Computed values

Formula	Space group	Case	Functional	Remark	Result
cyclopentadienyl detachment step on Al–Ru-terminated RuAl(110) (Al(CH3CH(CH2)CH3)2(Cp)* → Al(CH3CH(CH2)CH3)2* + (Cp)*)	-	-	harmonic transition-state theory on r2SCAN+rVV10//rev-vdW-DF2	the same calculation in rev-vdW-DF2 missed its lab check on barriers; an adsorbate's ring lies on the surface, and has nearly left its metal; the slab's lower magnetic state isn't used	200 °C forward rate constant, log10(k/s⁻¹) 8.9; 300 °C forward rate constant, log10(k/s⁻¹) 9.8; 400 °C forward rate constant, log10(k/s⁻¹) 10.5
O adsorbed at 1.6 per nm² on Ge(100)-(2×1) with one Cl terminating each dimer atom	-	lateral cell area of 1.28 nm²	r2SCAN+rVV10	a rebuilt layer, which a real surface needn't reach; from a provisional projection	mean ICOHP of the intact Ge–Ge back bonds before modification, for surface Ge bonded to 1 O of the added atoms -5.19 eV; avg. ICOHP (Ge–Ge back bonds, intact), after modification, surface Ge bound to 1 added O -5.31 eV
atomic N adsorbed on fluorinated α-Al2O3(1-102), with 8.2 terminal F and 8.2 bridging F per nm²	-	surface concentration 0.82E14 cm-2	r2SCAN+rVV10	the surface is metastable, as it has a lower form	slab deformation energy 0.00 eV; E_int between the deformed adsorbate and surface -0.09 eV; non-local van der Waals contribution to the adsorption energy -0.06 eV; change in zero-point energy upon adsorption 0.01 eV
B-Nb2O5	-	yttrium substitutional on niobium (YNb)	r2SCAN with HSE06 band edges	less sure for a partly filled d or f shell; the host's gap is unsure; the carriers probably lie mostly on the host's atoms	(0/2−) thermodynamic transition level above the valence band edge 1.47 eV; (0/2−) thermodynamic transition level below the conduction band edge 2.59 eV
ZnO	-	sulfur–sodium complex (SO–NaZn), charge 0, spin 1/2, about C3v symmetry, nucleus: Zn with 3 O at 1.93 to 1.96 Å and 1 S at 2.28 Å, 2.28 Å from the atom with the most spin, mean of 3 alike	DD-PBE0 on HSE06 geometries	this charge is never the stable one; the isotropic part lacks core polarization	⁶⁷Zn isotropic hyperfine interaction A_iso -12.4 MHz; axial component (A∥ − A_iso)/2 of the ⁶⁷Zn hyperfine tensor -1.39 MHz
polar orthorhombic (Pca21) ZrO2 with N on 1.56% of the anion sites and F on 1.56% of the anion sites	-	Zr32O62NF simulation cell under stress-free conditions, homogeneous 180° switching through the Pbcm structure with oxygen crossing the metal-atom planes	r2SCAN+rVV10	not checked against measurements	barrier height for polarization switching 129.9 meV per formula unit; E_reversed − E_initial (dopants fixed in place) 3.0 meV per formula unit; spontaneous polarisation along c, taken as half the switched charge 65.8 μC cm⁻²
initially bare Au(111), after adsorbing 1.1 Cl per nm²	-	removal of one surface atom as AuCl(g), 0.87 nm² cell	r2SCAN+rVV10	not checked against measurements; an upper bound	E_removal (easiest site found, any ligands from the surface) 4.15 eV
InGaZnO4 (amorphous, low density, 5.24 g/cm³)	-	O atom (bonded to 1 In, 1 Ga and 1 Zn; to 1 In, 1 Ga and 2 Zn without the defect; 3.38 Å from the defect) at interstitial H (charge +1; as a hydroxyl; nearest metals Zn at 2.4 Å, Zn at 2.4 Å, Zn at 2.7 Å, In at 2.8 Å and Ga at 2.9 Å)	r²SCAN	such values missed their lab check; a learned potential made the glass; includes a lasting rearrangement of the glass; the sign means little, as η is near 1	C_Q (e²qQ/h) of ¹⁷O 4.65 MHz; asymmetry parameter of the nuclear quadrupole interaction 0.92
anatase TiO2	-	vanadium substitutional on titanium, charge 0, spin 1/2, about Cs symmetry, nucleus: Ti with 6 O at 1.90 to 1.99 Å, 3.01 Å from the atom with the most spin, mean of 2 alike	r2SCAN on HSE06 geometries	-	Voronoi spin population of the atom 0.007 electrons
amorphous Ga-Zn-O with Ga:Zn = 5:1	-	O atom (neighbours Ga at 1.83 Å (which has 4 O), Ga at 1.90 Å (3 O), Zn at 1.99 Å (4 O); 3.01 Å from the defect) at an O vacancy (charge 0; the missing O was bonded to 2 Ga and 1 Zn; nearest metals Ga at 1.6 Å, Ga at 1.8 Å, Zn at 2.5 Å, Ga at 3.0 Å and Ga at 3.3 Å), 1 eV broadening applied, energy calibrant: measured ZnO peak	r2SCAN with half a core hole	such values missed their lab check; a learned potential made the glass	onset energy of the oxygen K-edge NEXAFS spectrum at the 0.25 Mb level 531.90 eV; E_centroid (O K-edge XAS, 528–548 eV) 539.21 eV; X-ray absorption peak energy E_p (O K edge, 1st of 3 peaks) 535.0 eV; energy position of oxygen K-edge XANES peak 2 of 3 540.4 eV; position of the 3rd of 3 oxygen K-edge X-ray absorption peaks 544.1 eV
HfO2	-	primary O recoil, monoclinic baddeleyite lattice (a < b < c, β = 99°), single 22.6 eV recoil of an atom with 3-fold Hf coordination, simulation box of 192 atoms at 0 K, initial velocity roughly 3° from [010] and 40° from the vector to a bonded neighbor, along a line passing 1.2 Å from the O atom 2.5 Å in front	r2SCAN molecular dynamics	-	PKA displacement at t = 2.73 fs 0.44 Å; PKA displacement at t = 4.1 fs 0.66 Å; PKA displacement at t = 5.5 fs 0.86 Å; PKA displacement at t = 8.56 fs 1.25 Å; PKA displacement at t = 12.8 fs 1.74 Å; PKA displacement at t = 19.09 fs 2.39 Å
SiMe3(NHSiMe3) adsorbed on fluorinated bixbyite Y2O3(111), with 3.1 bridging F per nm²	-	molecularly adsorbed at 0.52 per nm²	RPBE-D3//r2SCAN+rVV10	not checked against measurements	adsorption energy, negative when adsorption is favourable -1.04 eV
a bilayer of MoSiGeN4 (N-Si-N-Mo-N-Ge-N from the bottom) on MoSi2N4 sliding from AbBcBbA BaAcAaB to AbBcBbA CbBaBbC stacking	-	sites lettered from the bottom, anions in capitals, strained to a common lattice	r2SCAN+rVV10	not checked against measurements	interlayer binding energy (in AbBcBbA BaAcAaB stacking) 29.44 meV/Å²; sliding barrier (out of AbBcBbA BaAcAaB stacking) 44.50 meV per unit cell; sliding barrier per area (out of AbBcBbA BaAcAaB stacking) 6.046 meV/Å²; sliding barrier (out of AbBcBbA CbBaBbC stacking) 0.60 meV per unit cell; peak interlayer shear stress (out of AbBcBbA BaAcAaB stacking) 1263 MPa
uncovered (0001) face of cobalt	-	surface Co atom (bonded to 9 Co, and to O of the adsorbate; 0.1 Å above the adsorbate-free surface's top heavy atom) beside reacted WOCl4 (split into Cl3OW (on Co) and Cl (on Co)), areal coverage of 1.19 per square nanometer	RPBE ΔSCF on r2SCAN+rVV10 geometries	its lab check passed, but had no case like this; other products may be lower; about the mean of a spin-split line	Co 2p3/2 binding energy shift relative to the substrate peak -0.10 eV
4H-SiC	-	vacancy–phosphorus complex (VSi–PSi), h and k Si sites, moment 3 μB for q = 0 and 2 μB for q = -1, metastable structure for q = -1	r²SCAN	the spin is unsure; such energies were too low in their lab check	vertical optical emission energy, conduction band to defect, charge 0 before capture 0.91 eV; vertical defect-to-conduction-band transition energy, initial charge -1 1.43 eV; vertical transition energy for radiative hole capture, initial charge state -1 1.18 eV; vertical photoionisation energy for hole release from charge state 0 1.70 eV
zinc-blende SiGe	F-43m	Fe on Si's site, an ordered alloy, charge 0, spin 2, about C3v symmetry, nucleus: Si with 4 Ge at 2.40 to 2.42 Å, 3.92 Å from the atom with the most spin, mean of 3 alike	PBEsol on HSE06 geometries	not a gapped ground state in this method; the isotropic part lacks core polarization	²⁹Si isotropic hyperfine coupling constant -4.82 MHz; ²⁹Si dipolar hyperfine coupling T (A∥ = a_iso + 2T) -0.82 MHz
amorphous In-Ga-Zn oxide (In:Ga:Zn = 3:1:2)	-	O atom (bonded to 1 In, 1 Ga and 1 Zn; to 2 In, 1 Ga and 1 Zn without the defect; 3.42 Å from the defect) at interstitial H (charge -1; as H on metal; nearest metals Zn at 1.6 Å, Zn at 1.8 Å, Zn at 3.0 Å, Zn at 3.6 Å and Ga at 3.7 Å)	LAK on r2SCAN geometries	such values missed their lab check; a learned potential made the glass; usually not the lowest form at this charge; includes a lasting rearrangement of the glass	C_Q (e²qQ/h) of ¹⁷O 3.12 MHz
substitutional N on the O site in amorphous In-Ga-O (In:Ga = 1:5)	-	mean over sites, E_F = E_CBM, vs. ½N2 and ½O2	HSE06	a learned potential made the glass; not checked against measurements, and a related check on crystals missed; a single hole may be bound too weakly	charged-state formation energy (q = 0) 4.58 eV
interstitial O in amorphous Ga-Zn-O with an Ga/Zn atomic ratio of 2/1	-	at a site where it rests at charge 0 as a peroxide ion, with O bonded to Ga at 1.90 Å, and O bonded to Zn at 2.05 Å, Zn at 2.08 Å, Ga at 2.19 Å	r²SCAN	a learned potential made the glass; not checked against measurements, and a related check on crystals missed; a single hole may be bound too weakly; one site in one model; includes a lasting rearrangement of the glass	(0/−) thermodynamic transition level below the conduction band edge 1.01 eV; (−/2−) thermodynamic transition level below the conduction band edge 1.07 eV; acceptor ionization energy (0/−) 0.93 eV; (−/2−) thermodynamic transition level above the valence band edge 0.86 eV
missing O atom near the interface of SiO2 on a relaxed Si0.25Ge0.75(001) substrate	-	3.1 Å from interface 1 in a-SiO2, coordinated by 2 Si	HSE06	one site in one model	net spin polarization N↑ − N↓ in charge state +2 0.00 μ_B; nearest Si–Si spacing across the vacancy for q = +2 4.80 Å
c-BN	-	magnesium–magnesium complex (MgB–MgB), charge 0, spin 1, about C2v symmetry, nucleus: N with 4 B at 1.53 to 1.58 Å, 4.83 Å from the atom with the most spin, mean of 2 alike	HSE06	probably depends on the cell's size	p-orbital spin population in the atom's PAW sphere 0.051 electrons
uncovered (110) face of tantalum	-	surface Ta atom (bonded to 10 Ta, and to Si of the adsorbate; level with the adsorbate-free surface's top heavy atom) beside reacted SiF4 (split into F3Si (on Ta) and F (on Ta)), areal coverage of 0.81 per square nanometer	RPBE ΔSCF on r2SCAN+rVV10 geometries	its lab check passed, but had no case like this; other products may be lower	Ta 4f7/2 binding energy (referenced to the Fermi level, calibrated to one measured line) 21.64 eV; Ta 4f7/2 binding energy shift relative to the substrate peak 0.08 eV
ZrSiO4	I4_1/amd	calcium substitutional on silicon (CaSi)	HSE06	the carriers may be the host's own; a charge may not be stable; the host's gap may be too narrow	(4+/3+) thermodynamic transition level above the valence band edge 0.39 eV; (4+/3+) thermodynamic transition level below the conduction band edge 6.07 eV
Al(CH3)2Cl* on Al-terminated Al3Ti(110) precovered by CH3CH(CH3)O* at 3.6 nm⁻²	-	simulation cell of 1.4 nm² in the surface plane	r2SCAN+rVV10//rev-vdW-DF2	the same calculation in rev-vdW-DF2 missed its lab check on clean surfaces; the layer rearranges into a higher form than its reference, and a lower one may exist; an adsorbed state may be short-lived	surface binding energy of the adsorbate, E_b (negative if bound) -1.08 eV